At the r²SCAN level, TaRh2Zn in Fm-3m shows a cell volume per atom of 14.6 Å^3/atom.
According to r²SCAN, Na4InPu3S8 in No. 166 has a cell volume per atom of 23.2 Å^3/atom.
According to r²SCAN, HgCr(SeO4)2 in No. 12 has a cell volume per atom of 14.3 Å^3/atom.
At the r²SCAN level, Ba3Cu2Ge4 in No. 12 shows a cell volume per atom of 26.6 Å^3/atom.